Simulation summary

compound, symmetry, case, experiment, theory, remark, result
(11-20)-oriented AlAsSeZn surface, R3m, film thickness 8.0 Å, -, HSE12s, -, E_vac − E_VBM 6.21 eV
CdCl6Na2Sn, R3, "S on the Cl site (site 1 of 2), sublattice concentration 1/24", -, r²SCAN, -, net spin magnetic moment per cell 1 Bohr magnetons; max. atomic spin moment m_s 0.231 Bohr magnetons
Cu4GaTe5, Cm, "neutral Ga on the Cu site (site 1 of 4), 30-atom simulation cell, with respect to the elemental phases", -, SevenNet-0 (machine-learned potential), -, ΔE_f -0.85 eV
PtSe4, -, "Pd on the Pt site in a sheet, sublattice concentration 1/4", -, r²SCAN+rVV10, -, computed electronic gap between occupied and empty levels 0.000 eV
Sr3PdGa3, P-1, "neutral Ga vacancy (next to 2 Ga), 28-atom cell, from the pure elements", -, HSE, doubtful: it includes the strain energy of another functional's geometry, ΔE_f 1.03 eV
Rb2LiRhBr6, P-3m1, "(10-10) surface, 6.3 Å film", -, r²SCAN, -, E_vac − E_VBM 5.52 eV
(10-11)-oriented AlB2-type uranium diboride surface, -, film thickness 11.0 Å, UB2 (P6/mmm): work function = 3.3 eV (thermionic emission), HISS, -, work function Φ 3.28 eV
AlInLa14, P4/mmm, "neutral Al self-interstitial, supercell of 32 atoms", -, r²SCAN, -, density of states within about 0.4 eV of the Fermi energy 1.277 states/eV per atom
Pt3SSe4Te, Cm, -, -, PET-OMat-S (machine-learned potential), doubtful: it includes the strain energy of another functional's geometry, E_f -0.37 eV/atom
Heusler Ni2SnTi, -, "Si on the Sn site, sublattice concentration 1/8", -, r²SCAN, -, unit-cell edge length a 6.033 Å; average distance from the dopant site to its 8 nearest neighbors 2.387 Å; volumetric strain based on volume per atom -1.680 %
AlCo2Fe, Fm-3m, "Si on the Al site, sublattice concentration 1/8", -, GGA-PBEsol, doubtful, density of states within about 0.4 eV of the Fermi energy 0.511 states/eV per atom; spin polarization around the Fermi energy -18.58 %
CaIn4Pd, P21/m, "neutral In vacancy (next to 3 Ca, 6 In and 3 Pd), supercell of 24 atoms", -, OFR2, -, density of states within about 0.4 eV of the Fermi energy 0.438 states/eV per atom